Simulation summary

Crystal, Case, Functional, Remark, Result
HCHO* → CH2* + O* on Ru(0001) already carrying 5.9 × 10¹⁴ CH3/cm², 1.02 nm² of surface per periodic cell, harmonic transition-state theory on optB88-vdW//rev-vdW-DF2, the same calculation in rev-vdW-DF2 missed its lab check on clean surfaces' barriers, "log10 of the forward rate constant in s⁻¹ (200 °C) 6.1; log10 of the forward rate constant in s⁻¹ (300 °C) 7.4; log10 of the forward rate constant in s⁻¹ (400 °C) 8.4; log10 of the backward rate constant in s⁻¹ (300 °C, per site at unit coverages) -0.9"
reaction Ir(cod)(Cp)* → Ir(cod)* + (Cp)* on Ir(111) precovered with 5.6 CO per nm², "1.61 nm² cell, cod: 1,5-cyclooctadiene", harmonic transition-state theory on r²SCAN+rVV10//rev-vdW-DF2, "the same calculation in rev-vdW-DF2 missed its lab check on clean surfaces' barriers; the path may rise further; only an estimate, as no saddle converged; may be too fast, as any rise to the separated fragments isn't counted", log10 of the forward rate constant in s⁻¹ (200 °C) 6.8; log10 of the forward rate constant in s⁻¹ (300 °C) 7.7; log10 of the forward rate constant in s⁻¹ (400 °C) 8.3
Mo(cyclo-CCHCHCHCH)* → Mo* + cyclo-CCHCHCHCH* on Mo(110), -, harmonic transition-state theory on RPBE//rev-vdW-DF2, "an adsorbate's ring lies on the surface, and has nearly left its metal; the saddle has no imaginary mode on a rigid slab", log10 of the forward rate constant in s⁻¹ (200 °C) 10.9; log10 of the forward rate constant in s⁻¹ (300 °C) 11.1; log10 of the forward rate constant in s⁻¹ (400 °C) 11.3
CH3CH2I* → C2H5* + I* on Rh(111) already carrying 3.0 × 10¹⁴ CH2CHCH2/cm², 1.01 nm² of surface per periodic cell, harmonic transition-state theory on RPBE//rev-vdW-DF2, "the reactant is unbound in this method, so this means little", log10 of the forward rate constant in s⁻¹ (200 °C) 3.5; log10 of the forward rate constant in s⁻¹ (300 °C) 5.0; log10 of the forward rate constant in s⁻¹ (400 °C) 6.0